Simulation summary

crystal & symmetry & case & theory & remark & result \\
\hline
gaseous Y(vinyl)3 & - & name: trivinylyttrium & binary-encounter-Bethe (BEB) theory on G0W0 levels//ωB97X-D3(BJ) & not checked against measurements & total electron-impact ionization cross section at 70 eV 21.3 Å²; total electron-impact ionization cross section at 100 eV 20.3 Å²; total electron-impact ionization cross section at 200 eV 15.8 Å²; total electron-impact ionization cross section at 500 eV 9.10 Å²; total electron-impact ionization cross section at 1000 eV 5.48 Å² \\
amorphous GaZnO_x (Ga/Zn = 1/1) & - & O atom (neighbours Ga at 1.93 Å (which has 4 O), Ga at 1.94 Å (4 O), Ga at 1.97 Å (4 O), Zn at 2.20 Å (4 O); 1.89 Å from the defect) at an O vacancy (charge +2; the missing O was bonded to 2 Ga and 1 Zn; nearest metals Ga at 1.7 Å, Ga at 2.0 Å, Zn at 2.3 Å, Ga at 2.6 Å and Ga at 2.7 Å) & r²SCAN ΔSCF & not checked against measurements; a learned potential made the glass; without the cell's charged background, about 0.2 eV higher per unit of positive charge & core-level O 1s binding-energy shift (relative to its element's mean in the defect-free film) 1.06 eV \\
monoclinic hafnia & - & (Mg_Hf + Si_Hf) complex, charge -1, spin 1/2, about C1 symmetry, nucleus: Hf with 7 O at 2.03 to 2.33 Å, 3.51 Å from the atom with the most spin & HSE & this charge is never the stable one; the isotropic part lacks core polarization & isotropic ¹⁷⁷Hf hyperfine coupling a -9.54 MHz; axial ¹⁷⁷Hf hyperfine coupling b (A∥ = a + 2b) 0.69 MHz \\
ferroelectric Pca21-phase ZrO2 with uncompensated V_O (3.12% of O sites) & - & (001) film, -2% biaxial strain, Zr32O62 supercell, uniform polarization reversal via the tetragonal phase & HSE06 on r²SCAN+rVV10 geometries & not checked against measurements & switching barrier 39.8 meV per formula unit \\
gaseous RhMeF2 & - & name: difluoro(methyl)rhodium & G0W0@ωB97X-D3(BJ)//ωB97X-D3(BJ) & not checked against measurements & binding energy of occupied level 1 (counted from the highest, with levels of like energy grouped) 10.1 eV; binding energy of occupied level 2 (counted from the highest, with levels of like energy grouped) 10.9 eV; binding energy of occupied level 3 (counted from the highest, with levels of like energy grouped) 10.9 eV; binding energy of occupied level 4 (counted from the highest, with levels of like energy grouped) 11.5 eV; binding energy of occupied level 5 (counted from the highest, with levels of like energy grouped) 11.9 eV; binding energy of occupied level 6 (counted from the highest, with levels of like energy grouped) 12.6 eV \\
Cl diffusion along the Σ3(111)[1-10] symmetric tilt GB in fcc Cu & - & - & r²SCAN & this method missed its lab check & segregation energy from its most stable site in bulk Cu (negative if bound) 0.01 eV \\
surface reaction CH3CH2I_ads → C2H5_ads + I_ads on Ru(0001) with 2.0 × 10¹⁴ cm⁻² of preadsorbed CH2CHCHCH2 & - & 1.02 nm² surface supercell & r²SCAN+rVV10//rev-vdW-DF2 & the same calculation in rev-vdW-DF2 missed its lab check on clean surfaces' barriers; the barrier may be too low, as DFT didn't follow the whole path; any barrier to entering the layer is left out; the top lies below the separated reactants or products & energy of the transition state relative to the gas-phase reactant -1.36 eV \\
gaseous IrI2 & - & name: iridium diiodide & G0W0@ωB97X-D3(BJ)//ωB97X-D3(BJ) & not checked against measurements & binding energy of occupied level 1 (counted from the highest, with levels of like energy grouped) 9.3 eV; binding energy of occupied level 2 (counted from the highest, with levels of like energy grouped) 9.3 eV; binding energy of occupied level 3 (counted from the highest, with levels of like energy grouped) 9.9 eV; binding energy of occupied level 4 (counted from the highest, with levels of like energy grouped) 9.9 eV; binding energy of occupied level 5 (counted from the highest, with levels of like energy grouped) 10.4 eV; binding energy of occupied level 6 (counted from the highest, with levels of like energy grouped) 10.6 eV \\
amorphous ZnSnO3 & - & reaction Zn-O + H2O → Zn-OH + H-O of one molecule with one Zn-O bond, at one 1.98 Å bond picked for a low product, with the attacked Zn bonded to 5 O, and the leaving O to 2 Zn and 2 Sn at angles of 94°, 102° and 108° to the bond & rev-vdW-DF2 on r²SCAN+rVV10 geometries & barely checked against measurements; a learned potential made the glass; other bonds change too; probably about 0.2 eV too low, to judge by coupled cluster on molecules; the search is unsure in glasses with a metal; the attacked bond doesn't fully break & transition-state energy (relative to the free gas and the empty glass) 1.07 eV \\
monoclinic ordered In0.125Al0.875N & Cm & Na_Al center, chemically ordered alloy, 2a site, 4 N neighbors, mean bond length 1.91 Å & DD-RSH-CAM & a charge may not be stable; a further charge may be stable & highest stable charge 4 e \\
six-coordinate site of α-AlF3(01-12) & - & ligand transfer F* + Al(CH3)3 → CH3* + AlF(CH3)2, which hands CH3 to a top Al atom (originally bonded to 6 F; already with 1 CH3 in place of as many F), surface unit cell of 1.92 nm² & RPBE//r²SCAN+rVV10 & not checked against measurements; the ligand ends on another atom & reaction energy (from the separated reactants to the separated products) 0.85 eV \\
GeH(OH)2-SiH3 + H2O2 reaction in water (Ge–Si bond oxidation, cluster model of SiGe) & - & 3 additional explicit water molecules, 1 M etchant, stepwise oxidation & PBE0-D3(BJ)/SMD//B3LYP-D4 & this method missed its lab check; the change with temperature is unreliable; ωB97M-V's barriers for Ge and SiGe are far above those from measured etch rates & log10 of the Eyring rate per bond in s⁻¹ (80 °C, 1 mol/L of etchant) -0.1 \\
beta-gallium(III) oxide & C2/m & Rh_Ga center, charge +1, spin 1/2, on the Ga site with 6 O at a mean 2.00 Å, about Cs symmetry, nucleus: O with 3 Ga at 1.90 to 2.13 Å and 1 Rh at 1.98 Å, 1.98 Å from the atom with the most spin & HSE & the sign means little, as η is near 1 & quadrupole coupling eQVzz/h of ¹⁷O 3.60 MHz; field-gradient asymmetry η 0.91 \\
cubic ordered Ga0.875Al0.125As & F-43m & Ta_Al center, alloy with ordered site occupancies & r²SCAN & - & distance from the Ta atom to its nearest neighbour, As (charge +1) 2.51 Å; displacement of the Ta atom from the lattice site (charge +1) 0.04 Å; distance from the Ta atom to its nearest neighbour, As (charge 0) 2.52 Å; displacement of the Ta atom from the lattice site (charge 0) 0.02 Å \\
intermediate in the aqueous cleavage of the Si-O bond of Si(CH3)(OH)2-OSiH3 (a cluster model of a low-k organosilicate) by acetic acid & - & 3 further explicit waters, etchant at 1 mol/L, associative path; at this point: adduct & ωB97M-V/SMD//B3LYP-D4 & - & Si-O Wiberg bond order (bond to the leaving group) 0.35; intrinsic atomic orbital charge on the central Si 1.78 e; intrinsic atomic orbital charge on the leaving O -0.85 e \\
substitutional tantalum on an ruthenium site in a-Ru80P20 & - & averaged over sites & PBEsol on r²SCAN geometries & the same calculation in r2SCAN missed its lab check; a learned potential made the glass; sites were chosen for an easy hop of the host's atom & activation energy of the vacancy hop relative to Ru's own (barrier difference less binding) -0.68 eV \\